Calculated properties

crystal; functional; CBO (second layer relative to the first layer) [eV]; VBO (first layer relative to the second layer) [eV]; theoretical E_g(first layer) [eV]; theoretical E_g(second layer) [eV]
AlP0.6875As0.3125/AlP interface on a (001) GaAs substrate; HSE06+SOC; -0.125; 0.131; 1.880; 1.886